Q: What does DFT (r2SCAN) give for InLu2La [P4/mmm]?
A: The near-Fermi-level density of states (DOS, window half-width ≈ 0.2 eV) is 0.862 states/eV per atom, the ⟨vF⟩ is 3.545 10⁵ m/s, the Hill shear modulus is 29.09 GPa, the Young's modulus E in the Hill approximation is 71.30 GPa, the elastic modulus C11 is 70.97 GPa and the elastic modulus C12 is 23.52 GPa.

Q: What does DFT (r2SCAN) give for CuAsS [P-3m1] (on the lattice of CuAsSe)?
A: The near-Fermi-level density of states (DOS, window half-width ≈ 0.2 eV) is 0.299 states/eV per atom.